DFT results

Sn5Se6 in No. 12; r²SCAN+rVV10; bulk modulus B0 45 GPa
Rb3SmF6 in No. 14; hybrid DFT (HSE06) (remark: 4f levels left out); computed Eg 8.43 eV
ZrCuSiAs in No. 129, (001) facet, slab: large; DFT (r2SCAN); chlorine adsorption energy calculated with the r²SCAN functional -1.72 eV
KTaB2O6 in No. 31; HSE06+D3; net magnetization 0.00 μ_B/atom
CuAlOS in No. 129; DFT (r2SCAN); net magnetization 0.00 μ_B/atom
La3IrPt in No. 12, (001) facet; DFT (r2SCAN); surface energy σ 0.65 J m⁻²
cesium nickel ferrocyanide (Cs2NiFe(CN)6) in No. 225; r²SCAN+rVV10 (remark: the magnetic order is undecided); maximum local magnetic moment 1.68 μ_B; magnetic polarization J 0.09 T; energy advantage of parallel spin alignment over the best alternative arrangement 0.0 meV per magnetic atom
SmHO in No. 216, neutral point defect Vac_O; DFT (r2SCAN) (remark: 4f moments left out); vacancy-induced change in total magnetic moment 0.00 μ_B
scandium chromite (ScCrO3) in No. 161; DFT (r2SCAN); net magnetization 0.00 μ_B/atom
Na2MgBr2Cl2 in No. 65; r²SCAN+rVV10; net magnetization 0.00 μ_B/atom
Pb3SnSe4 in No. 221; hybrid DFT (HSE06); computed Eg 0.00 eV
Cu5Au6 in No. 71; DFT (LDA); atomic volume 14.5 Å³/atom